Simulation summary

With r2SCAN+SOC, we obtain for Y2Au2Zn2Hg (space group C2/m) (remark: doubtful: it includes the strain energy of another functional's geometry) a formation energy of -0.68 eV atom⁻¹.
With r2SCAN meta-GGA, we obtain for In3FeIr4O14 (space group R-3m, #166) (remark: doubtful) a formation energy of -1.25 eV atom⁻¹.
Calculations on Zr2Sn (space group P4/nmm) with r2SCAN meta-GGA yield a formation energy of -0.53 eV atom⁻¹.
Calculations on 12R-Ba4ZrRu3O12 with MACE-MPA-0 (machine-learned potential) yield a formation energy of -2.30 eV atom⁻¹.